Computed values

| Formula | Case | Theory | Remark | Result |
|---|---|---|---|---|
| amorphous HfO₂/monolayer WS₂ stack | O vacancy (charge +2; 3.2 Å into the amorphous HfO2 from the interface; nearest its centre are Hf at 2.1 Å, Hf at 2.2 Å and O at 2.2 Å) in a stack | PBEsol on HSE06+D3(BJ) geometries | atoms' shifts narrowly missed their lab check; one small model of the interface | initial-state contribution to the defect-induced Hf 4f binding-energy shift of an atom 2.1 Å from the defect's center 0.71 eV; initial-state contribution to the defect-induced Hf 4f binding-energy shift of an atom 2.2 Å from the defect's center 0.75 eV; initial-state contribution to the defect-induced O 1s binding-energy shift of an atom 2.2 Å from the defect's center 0.88 eV; initial-state contribution to the defect-induced O 1s binding-energy shift of an atom 2.4 Å from the defect's center 0.83 eV; initial-state contribution to the defect-induced O 1s binding-energy shift of an atom 2.5 Å from the defect's center 0.67 eV; initial-state contribution to the defect-induced Hf 4f binding-energy shift of an atom 2.6 Å from the defect's center 0.31 eV |
| amorphous HfO2 on monolayer WSe2 | O vacancy with added H (charge +1; 1.9 Å into the amorphous HfO2 from the interface; nearest its centre are H at 0.0 Å, Hf at 2.2 Å and Hf at 2.2 Å) in a stack | PBEsol on HSE06+D3(BJ) geometries | atoms' shifts narrowly missed their lab check; one small model of the interface | defect-induced initial-state Hf 4f binding-energy shift averaged over 2 atoms 2.2 Å from the defect center 0.43 eV; initial-state contribution to the defect-induced O 1s binding-energy shift of an atom 2.5 Å from the defect's center 0.46 eV; initial-state contribution to the defect-induced Hf 4f binding-energy shift of an atom 2.5 Å from the defect's center 0.04 eV; initial-state contribution to the defect-induced O 1s binding-energy shift of an atom 2.6 Å from the defect's center 0.24 eV; initial-state O 1s BE shift due to the defect for the atom with the lower of 2 distinct values 2.8 Å from its center 0.11 eV; defect-induced O 1s core-level binding energy shift (initial-state approximation, single atom at 2.8 Å from the defect centre, higher-valued of 2 groups there) 0.27 eV |